Simulation summary

- an O vacancy in amorphous In-Ga-Zn oxide (In:Ga:Zn = 3:2:1), 174-atom sample no. 6, Fermi level at the conduction band minimum, against ½O2: HSE06 (relaxed in HSE06) (remark: a learned potential made the glass; not checked against measurements) formation energy at the most stable site (charge +2) 1.73 eV
- the gas-phase addition MoOCl4 + HBr → Mo(OH)BrCl4: r2SCAN-D4//ωB97X-D3(BJ) (remark: not checked against measurements) activation enthalpy at 298 K (from separated reactants, singlet path) 79.1 kJ/mol
- hydroxylated β-Ga2O3(010), with 5.8 terminal OH and 5.8 bridging OH per nm², surface Ga atom (bonded to 5 O, and to C of the adsorbate; 1.6 Å below the adsorbate-free surface's top heavy atom) beside the adsorbed product of the step O-GaMe2* → O-Ga(CH2)* + CH4 (earlier: GaMe3 binds at O-H and loses Me as CH4), coverage 0.73 per nm²: r2SCAN on r2SCAN+rVV10 geometries (remark: the product may have lower forms) Bader charge of Ga (ground state) 1.83 e, Bader charge of Ga (with the core hole, counting its charge) 2.16 e
- low quartz (silicon(IV) oxide), pair made of a Ge atom occupying a Si lattice site and an interstitial K atom, charge 0, spin 1/2, about C1 symmetry, nucleus: Ge with 4 O at 1.83 to 1.90 Å, part of the defect and with the most spin: HSE06 hybrid DFT (remark: this charge is never the stable one; the isotropic part lacks core polarization) principal ⁷³Ge hyperfine value (smallest in size) -799 MHz, principal ⁷³Ge hyperfine value (middle in size) -802 MHz, principal ⁷³Ge hyperfine value (largest in size) -841 MHz